compound	symmetry	case	method	remark	result	expt.
CLYC (caesium lithium yttrium chloride)	-	+1% uniaxial deformation along [110]	r²SCAN	-	CBM effective mass 1.42 m0	-
Pb2HfNbO6	P4/mmm, tetragonal	-	GGA-PBEsol	without LO-TO splitting	maximum zone-center phonon frequency (no LO-TO splitting) 685 cm^-1	-
ordered Sc0.8In0.2N	C2/m, monoclinic	-2% uniaxial deformation along [100]	GGA-PBE	-	average volume per atom 11.7 Å^3/atom	-
Ag3VO4	I-42m	-	HSEsol	-	theoretical Eg (direct) 2.238 eV	-
molybdenum monophosphide	P-6m2, hexagonal	-	GGA-PBEsol	-	mass density 7.471 g/cc; average nearest-neighbor distance ⟨dNN⟩ 2.437 angstrom; a-axis lattice constant 3.206 angstrom; lattice parameter c 3.170 angstrom; mean P-site bond distance (CN = 6) 2.437 angstrom	density 7.34 g/cm³ (hexagonal, 298 K), a = 3.23, c = 3.207 Å (WC type, hexagonal)
ScYAl2O6	P-3m1	-2% biaxial strain in the (0001) plane	GGA-PBE	-	theoretical Eg (direct) 4.236 eV	-
ScY2AlO6	R3, rhombohedral	-	SevenNet-l3i5 (machine-learned potential)	-	VRH shear modulus G 68.55 GPa; aggregate Young's modulus Y (VRH) 179.4 GPa; C11 284.7 GPa; C12 140.2 GPa; C13 102.4 GPa; C33 190.5 GPa	-
WSi	P-6m2, hexagonal	-	PBEsol+SOC	-	theoretical electronic band gap 0.00 eV	-
RbO3Cl	R3m, rhombohedral	+1.6% uniaxial deformation along [1-100]	GGA-PBE	-	E(ε) − E(0) 0.314 meV atom⁻¹; uniaxial stress (tension positive) 0.301 GPa	-
MgZn2O3	P3m1	at 6 GPa	GGA-PBE	-	a-axis lattice constant 3.224 angstrom; lattice parameter c 7.852 angstrom; mass density 4.770 g/cc; average nearest-neighbor distance ⟨dNN⟩ 1.966 angstrom; distance from oxygen to the closest atom in its first coordination shell 1.958 angstrom; distance from O to its farthest first-shell neighbor 1.979 angstrom	-
IrNiSi2	Pmn21, orthorhombic	-3% isotropic strain within the (001) plane	GGA-PBEsol	-	mean density of states in a window of roughly ±0.2 eV centred on EF 0.173 states/eV per atom; E(ε) − E(0) 28.59 meV atom⁻¹; average in-plane stress (tensile positive) -11.92 GPa	-
In3PAs2	I-4m2, tetragonal	-	r²SCAN	-	formation energy per atom -0.39 eV atom⁻¹	-